gallium zinc oxide (amorphous, 1 Ga per 2 Zn), Zn atom (bonded to 4 O; 3.90 Å from the defect) at an O vacancy (charge 0; the missing O was bonded to 1 Ga and 2 Zn; nearest metals Zn at 1.4 Å, Ga at 1.5 Å, Zn at 2.2 Å, Ga at 3.2 Å and Ga at 3.5 Å)
functional: LAK on r2SCAN geometries
remark: such values missed their lab check; a learned potential made the glass
zinc-67 quadrupolar coupling C_Q: 30.9 MHz

hydroxylated monoclinic HfO2(-111), with 2.3 terminal OH and 2.3 bridging OH per nm², surface Hf atom (bonded to 6 O, and to N of the adsorbate; 1.5 Å below the adsorbate-free surface's top heavy atom) beside intact adsorbed HfCp(NMe2)3, coverage 0.76 per nm²
functional: r2SCAN on r2SCAN+rVV10 geometries
Hf Bader charge (ground state): 2.67 e
Hf Bader charge (core-hole state, incl. hole charge): 2.79 e

C54-titanium disilicide, vacancy-mediated vanadium diffusion on the Ti sublattice, path: the lowest for long-range travel along one line
functional: GGA-PBEsol
remark: not checked against measurements
diffusion barrier: 4.40 eV

gaseous MnO2F⁺, rearranged, cation of: fluorodioxomanganese
functional: ωB97M-V//ωB97X-D3(BJ)
remark: spin-contaminated
ground-state spin multiplicity (2S + 1): 4

(100) surface of β-ZrF4 with one ZrF4 unit added, ligand transfer F* + Hhfac → hfac* + HF, which hands hfac to the added Zr atom (originally bonded to 6 F), 1.54 nm² surface cell
functional: ωB97M-V//r2SCAN+rVV10
remark: r2SCAN+rVV10 missed its lab check on barriers; a lower path may exist; includes a rearrangement after desorption; the saddle may be that of another motion
overall barrier height with desorption, max(E_j − E_i) for state j after state i: 0.95 eV

IGZO (space group P2/m, No. 10), N–vacancy complex (NO–VO), ordered-cation model, one O site coordinated by 2 Ga and 2 Zn at 2.03 Å on average, another O site by 3 In and 1 Zn at 2.12 Å on average, total magnetization 0 μB (q = +3) and 1 μB (q = +2)
functional: DD-r2SCAN
remark: one charge is never the lowest (negative U); a lower electronic state was found; the pair isn't bound at some charges; one vibration describes it poorly; such barriers missed their lab check, and real ones can be far lower
ΔE_b for hole capture, q = +2 (classical, from potential energy curves along the configuration coordinate): 0.85 eV

interstitial oxygen in an m-HfO2(010) stack contacted on both sides by Mo(110) electrodes, d = 1.4 Å from the electrode's outermost plane, interface 2, 9.4×10¹³ cm^-2
functional: GGA-PBEsol
remark: one site in one model
defect-to-electrode electron transfer (Bader charge analysis): -0.79
net Bader charge of the O atom: -1.27 e

gaseous ZnEt(SH), name: ethyl(sulfanyl)zinc
functional: ωB97X-D3(BJ)
zero-point vibrational energy: 2.013 eV

dried amorphous SiO2 surface with strained, exposed Si and a free OH density of 1.4 nm⁻², Cl atom (bonded to Si of the surface) of reacted SiCl4 (split into Cl3Si (on O) and Cl (on Si)), adsorption density 0.69 nm⁻²
functional: PBEsol ΔSCF on r2SCAN+rVV10 geometries
remark: not checked against measurements; one small patch, and a learned potential made the glass; the surface is metastable, as it has a lower form; other products may be lower
chemical shift ΔE_b of the chlorine 2p3/2 binding energy relative to chlorine bonded to silicon in SiCl4 vapour: -0.75 eV

acetylacetone (enol) adsorbed on Si0.5Ge0.5(100)-(2×1), with one Cl on each dimer atom, coverage 0.82 per nm², intact
functional: r2SCAN+rVV10
remark: one random arrangement of the alloy
net Bader charge of the adsorbate: 0.02 e
vacuum energy level shift on adsorption: -0.21 eV

c-silicon, Ga–Zn complex (GaSi–ZnSi), charge 0, spin 1/2, about Cs symmetry, nucleus: Si with 4 Si at 2.35 to 2.36 Å, 3.8 Å from the atom with the most spin, mean of 2 alike
functional: r2SCAN on HSE06 geometries
remark: probably depends on the cell's size
Voronoi spin population of the atom: 0.023 electrons

the aqueous cleavage of the Ge-H bond of GeH(SiH3)(OH)-H (a cluster model of SiGe) by water, 3 further explicit waters, in pure water, direct path with no adduct
functional: r2SCAN-D4/SMD//B3LYP-D4
remark: this method missed its lab check; ωB97M-V's barriers for Ge and SiGe are far above those from measured etch rates
Gibbs free energy barrier at 25 °C (largest rise from the reactants or any preceding minimum): 134.6 kJ/mol
decadic logarithm of the Eyring–Polanyi rate per bond in s⁻¹ at 25 °C in neat water: -10.8

amorphous In-Ga-Zn oxide (In:Ga:Zn = 3:1:1), Ga atom (bonded to 4 O at 1.79 to 1.90 Å) (the lower in coupling of 2 such), defect-free, quenched sample 4
functional: r2SCAN with semicore states
remark: such values missed their lab check; a learned potential made the glass
⁷¹Ga QCC (C_Q): 18.8 MHz

Rh (space group Fm-3m)
functional: r²SCAN
remark: not checked against measurements
bulk ballistic conductance per unit area along [10-1] at room temperature: 2.31 ×10¹⁵ S/m²

the gas-phase oxidative addition RhCl(CO) + HI → RhHClI(CO)
functional: transition-state theory with Eckart tunneling on ωB97M-V//ωB97X-D3(BJ)
remark: this method missed its lab check on rates; needs a change of spin, so may be far slower; overstated, as the saddle lies below the reactants; may be far slower at low pressure
log₁₀ reaction probability per collision (100 °C, singlet surface, high-pressure limit): -0.1
log₁₀ reaction probability per collision (200 °C, singlet surface, high-pressure limit): -0.3
log₁₀ reaction probability per collision (300 °C, singlet surface, high-pressure limit): -0.6
log₁₀ reaction probability per collision (400 °C, singlet surface, high-pressure limit): -0.9

gas-phase dissociative ionization e⁻ + AlCl2(NMe3) → AlCl(NMe3)⁺ + Cl + 2 e⁻
functional: r2SCAN-D4//ωB97X-D3(BJ)
remark: not checked against measurements
thermodynamic energy threshold E_thr at 0 K: 10.69 eV

the gas-phase dissociative electron attachment e⁻ + AlEtCl2 → AlCl2⁻ + C2H5
functional: r2SCAN-D4//ωB97X-D3(BJ)
remark: not checked against measurements
thermodynamic energy threshold E_thr at 0 K: 0.94 eV

clean Cu(111), surface Cu atom (bonded to 9 Cu, and to N of the adsorbate; 0.1 Å above the adsorbate-free surface's top heavy atom) beside intact adsorbed NH3, adsorption density 1.14 nm⁻²
functional: r2SCAN ΔSCF on r2SCAN+rVV10 geometries
binding energy of the Cu 2p3/2 photoemission line (zero at the Fermi level, calibrated using one measured line): 932.52 eV
XPS chemical shift of Cu 2p3/2 from the substrate component: -0.28 eV
initial-state contribution to the Cu 2p3/2 core-level shift relative to the substrate peak: -0.19 eV
Cu 2p3/2 core-level shift from the substrate line (final-state part only): -0.09 eV

acetylacetone (enol) adsorbed on fluorinated β-Ga2O3(010), with 2.9 terminal F and 8.7 bridging F per nm², 0.73 intact molecules per nm²
functional: r2SCAN+rVV10
remark: the surface is metastable, as it has a lower form
net Bader charge of the adsorbate: 0.16 e
vacuum energy level shift on adsorption: -1.30 eV

monoclinic zirconia, Zr-site Ga (GaZr), charge state -1, free-carrier scattering neglected, defect concentration 1 × 10²⁰ cm⁻³, directionally averaged
functional: HSE06 (partly with r2SCAN force constants) + T-matrix and Boltzmann transport
remark: the same calculation in r2SCAN missed its lab check on dopants that give free carriers; the defect's scattering is probably a little low; the host's anharmonic force constants fit less well than usual
lattice thermal conductivity reduction at room temperature: 14 %
defect contribution to the thermal resistivity at room temperature: 15 m K/kW

Al-Ca compound Al4Ca (space group I4/mmm, No. 139), Al on the Ca site (AlCa)
functional: PBEsol + defect scattering theory
remark: not checked against measurements
isotropic average of the dilute-limit defect resistivity per at.%: 8.56 μΩ cm per at.%

amorphous indium gallium zinc oxide with an atomic ratio of In:Ga:Zn = 5:1:3, O atom (neighbours In at 2.12 Å (which has 6 O), In at 2.14 Å (6 O), In at 2.20 Å (5 O), In at 2.25 Å (6 O); 2.53 Å from the defect) at interstitial H (charge -1; as H on metal; nearest metals In at 1.9 Å, In at 1.9 Å, In at 2.5 Å, In at 2.8 Å and Zn at 3.3 Å)
functional: r²SCAN
remark: not checked against measurements; a learned potential made the glass; usually not the lowest form at this charge; without the cell's charged background, about 0.2 eV higher per unit of positive charge; with the core hole its sign may differ
initial-state contribution to the O 1s binding energy shift from the average over O atoms in the defect-free film: -0.69 eV
ΔE_B(O 1s, initial state) with respect to the same site in the defect-free cell: -0.45 eV

bare Co(0001), reaction MoO2Cl2 → MoO2Cl* + Cl* at a full inhibitor layer of aniline (bound by aniline → C6H6N* + ½ H2; 2.0 per nm²), less one molecule per cell,, 1.47 nm² cell, gas at 10 Pa
functional: transition-state theory on r2SCAN+rVV10
remark: not checked against measurements; from a constrained structure, not a true saddle; the product can fall back, so it assumes a further step that takes 1 s; with estimated vibrations
log10 of the net turnover frequency in s⁻¹ at 250 °C, neglecting competing reactions: 1.6
log10 of the net turnover frequency in s⁻¹ at 400 °C, neglecting competing reactions: 1.3
log10 of the net turnover frequency in s⁻¹ at 550 °C, neglecting competing reactions: 1.0

a shorted capacitor of polar (Pca21) ZrO2 (001) between V(110) electrodes, 8 cation planes thick, bcc V strained to fit the film, abrupt single-domain model, polarization counted from cubic fluorite, planes counted from the interface that the polarization points away from
functional: r2SCAN+rVV10
remark: not checked against measurements
N(E_F) in cation plane 7: 0.056 per eV per cation
N(E_F) in cation plane 8: 0.29 per eV per cation

homogeneous gas-phase silylation step ScBr3 + SiH4 → Sc(SiH3)Br2 + HBr
functional: PBE0-D3(BJ)//ωB97X-D3(BJ)
remark: not checked against measurements
enthalpy change from reactants to products at 298 K: 214.1 kJ/mol

gas-phase reaction ZnF2 + H2O → ZnF(OH) + HF
functional: transition-state theory on ωB97M-V//PBE0-D3(BJ)
remark: not checked against measurements; the saddle lies below the separated products; the reactants first form a complex; the barrier from the reactants' complex may be much higher
log10 of the effective first-order rate constant in s⁻¹ for 100 Pa of coreactant at 200 °C: 4.7
log10 of the effective first-order rate constant in s⁻¹ for 100 Pa of coreactant at 300 °C: 4.8
log10 of the effective first-order rate constant in s⁻¹ for 100 Pa of coreactant at 400 °C: 4.6

amorphous Si3N4 (NH2: 4.3 nm⁻², NH: 4.3 nm⁻²), O atom (in O2; bonded to O, and to Si of the surface) of reacted O2 (split into O (on N) and O (on Si)), adsorption density 0.86 nm⁻²
functional: PBEsol ΔSCF on r2SCAN+rVV10 geometries
remark: not checked against measurements; one small patch, and a learned potential made the glass; the surface is metastable, as it has a lower form; other products may be lower; less sure, as electrons probably drifted into a level that the hole pulls down
ΔE_B(O 1s) relative to O bound to 2 H in H2O(g): -5.37 eV

amorphous indium gallium zinc oxide with an atomic ratio of In:Ga:Zn = 5:1:6, O atom (bonded to 2 In, 1 Ga and 1 Zn; 3.01 Å from the defect) at interstitial H (charge -1; as a hydroxyl; nearest metals In at 2.6 Å, In at 2.7 Å, In at 2.7 Å, Zn at 2.8 Å and Ga at 2.9 Å)
functional: HSE06 on r2SCAN geometries
remark: such values missed their lab check; a learned potential made the glass; metals trap two of the electrons, and in HSE06 such forms are almost never as stable as charge +1; includes a lasting rearrangement of the glass
C_Q (e²qQ/h) of ¹⁷O: 3.08 MHz

wurtzite GaN doped with Sc (50% of all cation sites), with the dopants filling adjacent c-planes in sequence, Ga24Sc24N48 supercell, cell relaxed to zero stress, no domain walls
functional: r²SCAN
remark: not checked against measurements
piezoelectric modulus e33: 1.13 C/m²
piezoelectric modulus e31: -0.35 C/m²
piezoelectric modulus e15: -0.29 C/m²
e31,f piezoelectric coefficient of a substrate-clamped film: -0.89 C/m²

first saddle point along the reaction coordinate for Al–O cleavage by H2PO4⁻ in water (Al2O3 modeled as an Al(OH)2(H2O)-OAl(OH)2(H2O) cluster), 3 further explicit waters, etchant at 1 mol/L, a path on which the metal first binds the new group; at this point: Al-O forms
functional: B3LYP-D4/C-PCM
Al–O_LG distance (LG: leaving group): 1.814 Å
abs(ν_imag): 116 cm⁻¹
forming Al–O bond distance: 2.639 Å
angle between the forming bond and the leaving-group bond: 67 degrees

the (10-13)[1-210] symmetric tilt grain boundary in hcp Re
functional: LAK + Landauer transport
remark: the same calculation in r2SCAN missed its lab check
ASR (area-specific resistance): 0.611 fΩ m²
mean reflection coefficient for electrons: 44.7 %
Landauer conductance per unit cross-sectional area: 0.7312 ×10¹⁵ S/m²

aqueous conversion of [In(NO3)2(H2O)4]⁺ (octahedral, singlet, ligand bound by 2 O) to [In(NO3)2(H2O)4]⁺ (pentagonal bipyramidal, singlet, ligand bound by 3 O), ligand, in any protonation state: nitrate
functional: ωB97M-V/SMD//B3LYP-D4 with 12 explicit outer waters and a learned potential's vibrations
remark: not checked against measurements; unsure by about 10 kJ/mol
Gibbs energy change under standard-state conditions at 25 °C: 6.0 kJ/mol